First-principles data

formula & space group & case & method & result \\
\hline
crystal of GaSe grown under hydrogen at 10^−2.5 bar, anion share 0.75 and a temperature of 900 °C, with cadmium doping of 10^17.56 per cm³ & - & - & VASP (PBEsol) & log₁₀ of the free-hole density n$_{h}$ in cm⁻³ 16.66; log₁₀ of the charge carried by compensating defects in e per cm³ 17.48; chemical potential excess over saturation -0.348 eV \\
AgHg & Pmma & (011) surface & r²SCAN & work function 4.24 eV \\
Ce1 N2 Th1 & R-3m, No. 166 & - & GGA-PBE & net magnetic moment μ 0.00 μ_B/atom \\
Ru (10-11) twin GB + 2 B & - & - & GGA-PBE & GB energy -0.925 J m⁻²; ideal work of adhesion 4.51 J m⁻²; embrittlement potency 0.673 eV per solute; ΔE$_{seg}$ of the most weakly bound solute -1.83 eV \\
Ac1 Ca1 I3 Te1 & P2$_{1}$/m, No. 11 & - & r2SCAN+rVV10 & volume 38.8 Å³ per atom \\
Cu1 Se1 & R-3m, No. 166 & (01-18) face & r²SCAN & work function 5.12 eV \\
GaP:Be (26% GaAs, [Be] = 10^17.18 cm⁻³, growth temperature 900 °C, anion share 0.15) & - & - & our DFT code (r2SCAN) & log₁₀ of the free-hole density n$_{h}$ in cm⁻³ 17.15; acceptor ionization energy 0.0343 eV; chemical potential excess over saturation -1.08 eV \\
BeInF3 & Pnma & (021) surface & r2SCAN+rVV10 & surface formation energy 0.29 J m⁻² \\